Calculated properties

Within HSE06@PBE, the (11-20) surface of MgCd2SeTe2 in P3m1 (6.7 Å film) is found to have a calculated min. direct gap of 2.509 eV.

AuGaO3(010) surface in Cc, no. 9 (18.8 Å thick film) was studied in PBEsol, where its calculated min. direct gap equals 1.394 eV.